clean MgO(100), surface Mg atom (bonded to 5 O, and to N of the adsorbate; level with the adsorbate-free surface's top heavy atom) beside intact adsorbed trisilylamine, coverage = 0.71/nm2 by r²SCAN ΔSCF on r²SCAN+rVV10 geometries (remark: its lab check passed, but had no case like this; at best metastable, as a reacted form is lower) -> Mg 2p3/2 binding energy shift relative to the substrate peak 0.62 eV, initial-state part of BE(Mg 2p3/2) − BE(substrate Mg 2p3/2) 0.53 eV, Mg 2p3/2 XPS shift due to final-state effects, measured from the substrate's own peak 0.09 eV